formula; symmetry; case; method; remark; result
ZrTiCo2Ni12; I4/mmm; -; GGA-PBEsol; -; "energy of mixing ΔE_mix (reference states: TiCoNi6 and ZrCoNi6, both in space group P4/mmm) 3.277 meV atom⁻¹; arithmetic mean of the Voigt and Reuss shear moduli 90.71 GPa; polycrystalline Young's modulus (Hill) 238.1 GPa; highest phonon frequency at q = 0 for the cell used in the calculation 278.4 cm⁻¹; Poisson's ratio (Voigt–Reuss–Hill average) 0.312; polycrystalline longitudinal sound velocity 6.114 km s⁻¹"
KNiIrCl6; P312; neutral Cl self-interstitial, 27-atom cell; r²SCAN; -; largest local magnetic moment (spin contribution) 1.585 μB
In2Al3P3Sb2; R3m; -; GGA-PBEsol; -; bulk modulus K 60 GPa
Pt4NiCu5; C2/m; -; SevenNet-l3i5 (machine-learned potential); without LO-TO splitting; highest Γ-point phonon frequency 219 cm⁻¹
Al4PAs2Sb; I-42m; -; GGA-PBEsol; -; "computed largest E_g near the Fermi energy 1.071 eV; computed energy gap between occupied and unoccupied states 1.071 eV"
BaW2O6; C2/m; vanadium at the W position, 1 in 8; optB88-vdW; doubtful: it includes the strain energy of another functional's geometry; ΔE_sub -0.3 eV
In2Al2N3P; Pm; C at the N position (site 1 of 3), 1 in 12; r²SCAN; -; DOS within ~0.4 eV of E_F 0.123 states/eV per atom
BeTlCl3; C2/m; -; vdW-DF2; doubtful: it includes the strain energy of another functional's geometry; enthalpy of formation -1.6 eV atom⁻¹